Calculated properties

## Cd2ZrO4 (cadmium zirconium oxide) [Imma]
vdW-DF results
theoretical E_gap: 1.51 eV

## Mg2 O6 Sr1 Te1 [R-3], at 10 GPa
QSGW results
theoretical E_gap: 7.62 eV

## Al4 Ba2 Si3 Sn1 [P-4m2]
HISS+SOC results
theoretical E_gap: 0.00 eV

## Cd2 Pb4 S1 Se3 Te2 [Cm]
HSE results
theoretical E_gap: 0.79 eV

## intermetallic TiWCu [I4mm]
r²SCAN results
theoretical E_gap: 0.00 eV

## NiAs-type barium oxide [P6_3/mmc]
r²SCAN+SOC results
theoretical E_gap: 2.90 eV
measured: BaO (Fm-3m): band gap 4.2 eV (single crystal)

## Ba5 Ca1 O2 Si2 [Imm2]
HSE results
theoretical E_gap: 0.24 eV

## LaAgCdSb2 [P3m1]
HSE results
theoretical E_gap: 0.54 eV

## intermetallic ZrVSn [P4/nmm]
optPBE-vdW results
theoretical E_gap: 0.00 eV

## Hf2Pd3Ag [P4mm], +1% uniaxial strain along [001], other dimensions held
HSE results
theoretical E_gap: 0.00 eV

## CaZrIr2 [P4/mmm]
PBEsol+SOC results
theoretical E_gap: 0.00 eV

## ordered Zn0.25Cd0.75P2 [P1]
GGA-PBEsol results
theoretical E_gap: 1.23 eV

## LaSeO3F [P-1], -1.5% uniaxial strain along [001]
evGW0@r²SCAN results
theoretical E_gap: 7.29 eV

## intermetallic W3Ru [Pm-3n], on the lattice of Ta3Ru
HSE results
theoretical E_gap: 0.00 eV

## intermetallic TiNiRu5 [P4/mmm]
HSE12 results
theoretical E_gap: 0.00 eV

## VAg [P4/nmm]
DFT-LDA results
theoretical E_gap: 0.00 eV